MnCl2(10-14) surface, reaction Mn(OH)2* → Mn vacancy + Mn(OH)2(g) at a top Mn atom (originally bonded to 5 Cl), periodic surface cell, 1.58 nm² in area; rev-vdW-DF2//r2SCAN+rVV10 (remark: not checked against measurements); energy change on desorption of the etch product 3.07 eV
α-AlF3(01-12) with one added AlF3 unit, reaction Al(tfac)2* + F* → AlF(tfac)2(g) (tfac = trifluoroacetylacetonate) at the added Al atom (originally bonded to 5 F), 1.92 nm² cell; r2SCAN+rVV10 (remark: not checked against measurements); energy change on desorption of the etch product 4.08 eV